Calculated properties

CdHfF6 [Fm-3m] by r2SCAN+D3(BJ) -> low-frequency dielectric constant 5.6
ordered AlAs$_{0.2}$Sb$_{0.8}$ [I$\bar{4}$, tetragonal] by PBEsol -> c$_{13}$ 42.96 GPa, c$_{33}$ 85.05 GPa, c$_{44}$ 39.17 GPa, ν$_H$ 0.273, H$_V$ (empirical estimate) 4.604 GPa, speed of sound (longitudinal, polycrystalline) 4.853 km s⁻¹
Mo1 Ru1 Ta1 V1 [P4mm, tetragonal] by HSE06 -> D(E) averaged from about 0.2 eV below to about 0.2 eV above E$_F$ 0.245 states/eV per atom, average Fermi velocity 4.680 10⁵ m/s
Co2ZrGe2 [I4/mmm], +0.8% biaxial strain in the (110) plane by PBEsol -> D(E) averaged from about 0.2 eV below to about 0.2 eV above E$_F$ 0.622 states/eV per atom, strain energy per atom 1.997 meV/atom, mean in-plane stress σ$_∥$ (positive = tensile) 2.778 GPa
Al2 Pb1 S4 [I422, tetragonal] by PBEsol -> volume per atom 22.4 Å³ per atom
Al1 As2 Ga2 P1 [Cm, monoclinic] by PET-OMat-S (machine-learned potential) -> volume per atom 22.7 Å³ per atom
Ir1 Rh1 W2 [Pmm2, orthorhombic] by r2SCAN -> volume per atom 14.8 Å³ per atom
Nb1 S6 V2 [R$\bar{3}$, rhombohedral] by HSE06 -> magnetic moment 0.33 Bohr magnetons per atom
ordered Cs$_{0.5}$Rb$_{0.5}$LiZnO$_2$ [C222, orthorhombic], -1% uniaxial strain along [001] by PBEsol -> strain energy per atom 0.511 meV/atom, uniaxial normal stress (compression negative) -1.142 GPa
Cr1 Ni2 [P6$_3$/mmc, hexagonal] by PBEsol+SOC (remark: doubtful) -> maximum spin magnetic moment on a single atom 0.056 μB
Nb2WAlC2 [P63mc] by PBEsol -> lowest zone-centre optic mode frequency (negative when imaginary) 55.86 cm⁻¹, ρ$_{ab}$ (phonon-limited, 300 K) 42.07 micro-ohm cm, ρ$_{ph}$(300 K) along c 116.1 micro-ohm cm, EPC constant λ 0.591, conduction-electron mean free path at room temperature 3.260 nm
Nb1 Ru1 Zr1 [I4mm, tetragonal] by HISS -> c$_{13}$ 130.3 GPa, c$_{33}$ 313.2 GPa, c$_{44}$ 114.0 GPa, ν$_H$ 0.267, speed of sound (longitudinal, polycrystalline) 6.222 km s⁻¹, S-wave velocity of the polycrystalline material 3.507 km s⁻¹